Computed values

Formula	Case	Theory	Remark	Result
bare ruthenium(0001)	reaction CCTBA → C12H9Co2O6* + H* (by C-H scission; CCTBA = dicobalt hexacarbonyl tert-butylacetylene) at a full inhibitor layer of aniline (bound by aniline → C6H6N* + ½ H2; 1.9 per nm²), simulation cell cross-section 1.57 nm²	optB88-vdW//r2SCAN+rVV10	not checked against measurements; other bonds change too; the inhibitors move aside, over an unknown barrier	reaction energy from the separated reactants to the adsorbed products -4.13 eV
amorphous HfO2 film surface with an areal OH density of 6.7/nm²	reaction O-H* + HfCl4 → O-HfCl3* + HCl at a full inhibitor layer of CF3C2H4SH (bound by CF3C2H4SH + OH* → C3H4SF3* + H2O; 3.3 per nm²), simulation cell cross-section 1.19 nm²	ωB97M-V//r2SCAN+rVV10	not checked against measurements; one patch of a glass that a learned potential made	reaction energy from the separated reactants to the adsorbed products -1.06 eV
amorphous SiO2 film surface with an areal OH density of 4.1/nm²	reaction O-H* + ZrCp(NMe2)3 → O-Zr(C5H5)(NMe2)2* + HNMe2 (ZrCp(NMe2)3 = (cyclopentadienyl)tris(dimethylamido)zirconium) at a full inhibitor layer of (dimethylamino)trimethylsilane (bound by SiMe3(NMe2) + H* → SiC3H9* + C2H7N; 2.8 per nm²), less one molecule per cell,, simulation cell cross-section 1.45 nm²	optB88-vdW//r2SCAN+rVV10	not checked against measurements; one patch of a glass that a learned potential made; the slab has a lower form	reaction energy from the separated reactants to the adsorbed products -1.32 eV
clean TiN(100) surface	reaction CHO2* + H2 → HCOOH + H* at a full inhibitor layer of HCOOH (bound by HCOOH → CHO2* + ½ H2; 5.6 per nm²), simulation cell cross-section 1.78 nm²	r2SCAN+rVV10	this method missed its lab check on layers' densities and losses	reaction energy from the separated reactants to the adsorbed products 1.64 eV; reaction energy from the separated reactants to the separated products 2.87 eV; energy of desorption of the volatile product 1.23 eV